Simulation summary

HSE06 (partly with r2SCAN force constants) + T-matrix and Boltzmann transport predicts that Hf_In in ZnInGaO4 (indium gallium zinc oxide) (R3m) (ordered model, charge +1, no free-carrier scattering, 1e20 defects/cm³) (remark: the same calculation in r2SCAN missed its lab check on dopants that give free carriers; the defect's scattering is probably a little low; the real, disordered material conducts heat much less well) has an average inverse relaxation time for phonon-defect scattering at 0.5 THz of 0.0087 ns⁻¹, an average inverse relaxation time for phonon-defect scattering at 1.5 THz of 37 ns⁻¹ and an average inverse relaxation time for phonon-defect scattering at 2 THz of 2.8 ns⁻¹.